Calculated properties

According to HSE06, ytterbium orthoarsenate (#141) (+1.5% uniaxial strain along [001]) (remark: 4f levels left out) has a computed smallest valence-to-conduction band gap at the same k-point of 5.890 eV, a ΔE vs. the undeformed cell of 2.324 meV per atom and a uniaxial stress (tension positive) of 4.061 GPa. According to HSE06+D3(BJ), C₈H₇IO₂Ru (#2) has a computed smallest valence-to-conduction band gap at the same k-point of 3.448 eV. At the r2SCAN level, Pd₁₀AlGaAs₂ (#139) shows a D(E) averaged from about 0.4 eV below to about 0.4 eV above E_F of 0.184 states/eV per atom. According to HSE06, Cu₃Mo₁₃ (#38) (on the lattice of Ti3Mo13) has a computed band-gap energy of 0.0 eV. According to MACE-MPA-0 (machine-learned potential), MnCu₁₄Sn (#123) has a ΔE_f of 0.0 eV/atom. At the r2SCAN level, CuAlSTe (#40) shows a relative energy vs. I212121 ordering of 43.22 meV per atom. At the HSEsol level, V2MoGe2 (P4/mbm) (+1% biaxial strain in the (110) plane) shows a computed band-gap energy of 0.0 eV. According to vdW-DF-C09, Ti2TaIr (P42/mmc) has a D(E) averaged from about 0.2 eV below to about 0.2 eV above E_F of 1.053 states/eV per atom. At the r2SCAN level, CrCo7 (P4/mmm) (+3% biaxial strain in the (001) plane) shows a D(E) averaged from about 0.2 eV below to about 0.2 eV above E_F of 0.870 states/eV per atom, a DOS spin polarization near E_F of -1.15 % and a largest local magnetic moment (spin contribution) of 2.658 μB. At the HSE06 level, Cd₃ZnSTe₃ (#160) shows a computed smallest valence-to-conduction band gap at the same k-point of 1.145 eV, a hole effective mass (harmonic mean over directions) of 0.252 m_e and a median photon energy hν for optical transitions of 5.293 eV. At the PET-OMAD-S (machine-learned potential) level, Au₂Al₃ (#164) shows a mean atomic volume of 18 Å³/atom. At the PBEsol level, ferrous disulfide (#58) (on the lattice of FeSe2) shows a computed smallest valence-to-conduction band gap at the same k-point of 0.661 eV. At the r2SCAN+rVV10 level, AgInSb (R3m) shows a computed band-gap energy of 0.0 eV. According to r2SCAN, MgZnSe₂ (#156) (+4.5% uniaxial strain along [0001]) has a hole effective mass (harmonic mean over directions) of 0.435 m_e, a ΔE vs. the undeformed cell of 12.68 meV per atom and a uniaxial stress (tension positive) of 3.817 GPa. At the TM level, Sn₄GeSiC₂ (#6) (at 8 GPa) shows a D(E) averaged from about 0.2 eV below to about 0.2 eV above E_F of 0.237 states/eV per atom. According to r2SCAN, YGeTaO₆ (#149) (-3% biaxial strain in the (0001) plane) has an ε_⊥ (normal to the (0001) plane) of 3.347 %. According to r2SCAN, V₃Ta₂Al (#123) has a mean atomic volume of 15 Å³/atom. At the BEEF-vdW level, V₃W₂ (#12) shows a mean atomic volume of 15 Å³/atom. According to r2SCAN, Mn₅PtPdNi₃ (#38) has a ΔE_f of -0.4 eV/atom. According to HSE06, La6In2N (Fm-3m) has a computed band-gap energy of 0.0 eV. At the r2SCAN level, NaLi₂MoO₄ (#113) shows a magnetic moment of 0.1 μB per atom. At the SOGGA level, NbW₃S₄Te₄ (#6) (remark: doubtful: it includes the strain energy of another functional's geometry) shows a ΔE_f of -0.5 eV/atom. According to LDA, WZrSTe₃ (#156) has a computed band-gap energy of 0.0 eV. At the r2SCAN level, NiAs-type scandium monotelluride (-1.5% biaxial strain in the (10-10) plane, other dimensions held) shows a D(E) averaged from about 0.2 eV below to about 0.2 eV above E_F of 0.748 states/eV per atom, a ΔE vs. the undeformed cell of 6.398 meV per atom and a half-trace of the in-plane stress tensor (compression negative) of -2.644 GPa.